DFT results

- CaAu4As2 in R-3m, #166, at the lattice parameters of CaAu4Sb2: SOGGA DOS within ~0.2 eV of EF 0.239 states/eV per atom
- Pt7Pd in Fm-3m, #225, at 12 GPa: DFT-PBEsol DOS within ~0.2 eV of EF 1.713 states/eV per atom
- silicon ditelluride in P63/mmc, #194: TPSS (remark: doubtful) DOS within ~0.2 eV of EF 0.581 states/eV per atom
- FeIr6Cu in P4/mmm, #123, uniaxial strain ε = -3.6% along [110]: SOGGA DOS within ~0.2 eV of EF 1.202 states/eV per atom, max. atomic spin moment ms 0.000 μB
- hafnium triselenide in P21/m, #11, (001) in-plane biaxial strain of -3%: rev-vdW-DF2 DOS within ~0.2 eV of EF 0.235 states/eV per atom, E_strained − E_unstrained 16.70 meV/atom, avg. in-plane stress (+ = tension) -3.909 GPa
- NbV5C3 in P31m, #157: DFT (r2SCAN) DOS within ~0.2 eV of EF 0.421 states/eV per atom
- Zr2Nb2CN in P3m1, on the lattice of Ta2Nb2CN: DFT (r2SCAN) DOS within ~0.2 eV of EF 0.513 states/eV per atom
- PtNb2Se6 in C2/m, #12: GFN1-xTB (tight binding) DOS within ~0.2 eV of EF 0.425 states/eV per atom
- Ta7In in Cmmm, at 9 GPa: DFT (LDA) DOS within ~0.2 eV of EF 0.761 states/eV per atom
- AuCo2Sn2 in Pmma: DFT (LDA) DOS within ~0.2 eV of EF 0.747 states/eV per atom, near-EF spin polarization -4.51 %, max. atomic spin moment ms 0.098 μB
- iron monosilicide in P21/c, #14: DFT (LDA) DOS within ~0.2 eV of EF 0.874 states/eV per atom, near-EF spin polarization -25.62 %, max. atomic spin moment ms 0.830 μB
- WIr5Al4 in P4/mmm, #123: DFT-PBEsol DOS within ~0.2 eV of EF 0.292 states/eV per atom
- TaMo2Se6 in Cm: rev-vdW-DF2 DOS within ~0.2 eV of EF 0.417 states/eV per atom
- indium monoselenide in Pm-3m, #221, at the lattice parameters of InTe: DFT-PBEsol DOS within ~0.2 eV of EF 0.643 states/eV per atom, average band velocity magnitude at EF 5.732 10⁵ m/s
- Zr4Pd5In in P4/mmm, #123: r2SCAN+SOC DOS within ~0.2 eV of EF 0.912 states/eV per atom
- MnGa2Al6 in P-62m, #189: DFT (LDA) (remark: doubtful) DOS within ~0.2 eV of EF 0.313 states/eV per atom